Simulation summary

With PBE0-D3(BJ)/SMD//B3LYP-D4, we obtain for the aqueous cleavage of the Si-As bond of SiH2(OH)-AsH2 (a cluster model of arsenic-doped silicon) by HF with H3O⁺ (3 extra explicit H2O, [preassociated etchant] = 1 M, associative mechanism) (remark: this method missed its lab check) a TS4 Gibbs energy ΔG referenced to the separate reactants at 25 °C (Si–As bond rupture) of 38.2 kJ/mol and a ΔG<sub>PC</sub> relative to isolated reactants (T = 25 °C) of -51.7 kJ/mol.
With PBE0-D3(BJ)/SMD//B3LYP-D4, we obtain for H<sub>2</sub>O<sub>2</sub>-mediated V–O bond scission in the V<sub>2</sub>O<sub>5</sub> model cluster VO(OH)<sub>2</sub>-OVO(OH)<sub>2</sub> in water without cleavage of the etchant's O–O bond (with 3 extra explicit water molecules and 1 M etchant, route where the new group first attaches to the metal) (remark: this method missed its lab check; includes the metal's uptake of water; the metal may hold too few waters; forms with a further bridge, which can be much lower, were left out) a TS4 Gibbs energy ΔG referenced to the separate reactants at 25 °C (V–O bond rupture) of 35.7 kJ/mol and a ΔG<sub>PC</sub> relative to isolated reactants (T = 25 °C) of 28.9 kJ/mol.
Calculations on Si-O bond breaking by NH<sub>3</sub>(aq) in SiO<sub>2</sub> modeled as a Si(OSiH<sub>3</sub>)<sub>3</sub>-OH cluster (3 additional explicit water molecules, 1 M etchant, associative mechanism) with ωB97M-V/C-PCM//B3LYP-D4 (remark: this method missed its lab check) yield a TS4 Gibbs energy ΔG referenced to the separate reactants at 25 °C (Si–O bond rupture) of 102.9 kJ/mol and a ΔG<sub>PC</sub> relative to isolated reactants (T = 25 °C) of 75.5 kJ/mol.